Calculated properties

We ran PBEsol on Al₂ScN₃ [P3m1] (+1% biaxial strain in the (0001) plane) and found that its strain-induced change in total energy is 2.586 meV atom⁻¹ and its mean in-plane stress (negative in compression) is 3.635 GPa.
We ran SevenNet-0 (machine-learned potential) on a sheet of In2Te3 (+1.5% biaxial strain in its plane) and found that its strain-induced change in total energy is 2.477 meV atom⁻¹ and its average in-plane stress (tensile positive) is 0.798 N/m.
When MoSeS [P-3m1] (-1.6% biaxial strain in the (0001) plane) is calculated with r2SCAN+D3(BJ), the strain-induced change in total energy is 8.470 meV atom⁻¹ and the mean in-plane stress (negative in compression) is -4.374 GPa.
When AlMn₂Sb [P2₁] (+0.8% biaxial strain in the (100) plane) is calculated with PET-OMat-S (machine-learned potential), the strain-induced change in total energy is 1.212 meV atom⁻¹ and the mean in-plane stress (negative in compression) is 1.525 GPa.
We ran MACE-MPA-0 (machine-learned potential) on MgZn3SSe3 [Pm] (+2% biaxial strain in the (001) plane) and found that its strain-induced change in total energy is 3.635 meV atom⁻¹ and its mean in-plane stress (negative in compression) is 1.205 GPa.
We ran PBE on ordered Ni₂In₁.₅Al₁.₅ [P2/m] (+2.4% uniaxial strain along [100]) (remark: doubtful) and found that its strain-induced change in total energy is 4.476 meV atom⁻¹.
We ran PBEsol+D3 on Al₃AsSb₂ [P3m1] (+4.5% shear strain between [0001] and [1-100]) and found that its strain-induced change in total energy is 4.789 meV atom⁻¹ and its shear stress is 1.298 GPa.
We ran r2SCAN on ordered W₀.₅Mo₀.₅O₃ [Pc] (+2.4% shear strain between [001] and [010]) and found that its strain-induced change in total energy is 0.878 meV atom⁻¹ and its shear stress is 0.857 GPa.
When AlGaNiRu [P4mm] (-3% biaxial strain in the (001) plane) is calculated with PET-OMAD-S (machine-learned potential), the strain-induced change in total energy is 22.60 meV atom⁻¹ and the mean in-plane stress (negative in compression) is -9.592 GPa.
We ran GFN1-xTB (tight binding) on AlGaIn₄N₆ [P3m1] (+1% uniaxial strain along [11-20]) and found that its strain-induced change in total energy is 0.452 meV atom⁻¹ and its σ_uniaxial (tensile > 0) is 0.918 GPa.
We ran PET-OMat-S (machine-learned potential) on Ni₄CoSi₁₀ [R-3m] (+2.4% biaxial strain in the (0001) plane) and found that its strain-induced change in total energy is 10.49 meV atom⁻¹ and its mean in-plane stress (negative in compression) is 5.391 GPa.
We ran MACE-MPA-0 (machine-learned potential) on TiSi [Cmmm] (+1% biaxial strain in the (010) plane, other dimensions held) and found that its strain-induced change in total energy is 3.292 meV atom⁻¹ and its mean in-plane stress (negative in compression) is 3.507 GPa.
When Al₂GaInN₄ [Cm] (+1.6% biaxial strain in the (001) plane) is calculated with PET-OMAD-S+D3(BJ) (machine-learned potential), the strain-induced change in total energy is 5.691 meV atom⁻¹ and the mean in-plane stress (negative in compression) is 4.772 GPa.
When orthorhombic MgSiN₂ (+1.2% shear strain between [001] and [010]) is calculated with MACE-MPA-0 (machine-learned potential), the strain-induced change in total energy is 0.563 meV atom⁻¹ and the shear stress is 1.387 GPa.
When NiCoGeSi [P4mm] (+1.5% biaxial strain in the (100) plane) is calculated with PET-OMat-S (machine-learned potential), the strain-induced change in total energy is 1.891 meV atom⁻¹ and the mean in-plane stress (negative in compression) is 1.650 GPa.
We ran PET-MAD-S 1.6 (machine-learned potential) on Au₃K₂ [Immm] (+2.4% biaxial strain in the (001) plane) and found that its strain-induced change in total energy is 11.04 meV atom⁻¹ and its mean in-plane stress (negative in compression) is 2.576 GPa.
When Ga2AlAs2Sb [Cm] (-2.25% uniaxial strain along [001], other dimensions held) is calculated with PBE, the strain-induced change in total energy is 4.242 meV atom⁻¹ and the σ_uniaxial (tensile > 0) is -2.127 GPa.
We ran Tersoff (force field) on Ge₃Si₁₁ [R3m] (+1% uniaxial strain along [0001]) and found that its strain-induced change in total energy is 1.042 meV atom⁻¹ and its σ_uniaxial (tensile > 0) is 1.625 GPa.
When Cd7SSe2Te4 [Cm] (+0.8% biaxial strain in the (001) plane) is calculated with PBE, the strain-induced change in total energy is 0.420 meV atom⁻¹ and the mean in-plane stress (negative in compression) is 0.327 GPa.
When Sn₂CuCo [P-3m1] (-1.5% biaxial strain in the (11-20) plane) is calculated with PET-MAD-S 1.6 (machine-learned potential), the strain-induced change in total energy is 3.413 meV atom⁻¹ and the mean in-plane stress (negative in compression) is -2.057 GPa.
We ran PET-MAD-S 1.6 (machine-learned potential) on TiGeN₂O [Cm] (+3% shear strain between [001] and [010]) and found that its strain-induced change in total energy is 1.157 meV atom⁻¹ and its shear stress is 0.890 GPa.
When Li₆AsO₅Cl [F-43m] (+2.25% biaxial strain in the (001) plane, other dimensions held) is calculated with PBEsol, the strain-induced change in total energy is 3.893 meV atom⁻¹ and the mean in-plane stress (negative in compression) is 2.807 GPa.
We ran MACE-MPA-0 (machine-learned potential) on Sn2Si3Ge5 [I-4m2] (-1.2% biaxial strain in the (001) plane) and found that its strain-induced change in total energy is 1.749 meV atom⁻¹ and its mean in-plane stress (negative in compression) is -0.969 GPa.
When Al₃Ga₂InN₆ [P3m1] (-3% uniaxial strain along [0001]) is calculated with PBEsol, the strain-induced change in total energy is 10.09 meV atom⁻¹ and the σ_uniaxial (tensile > 0) is -8.942 GPa.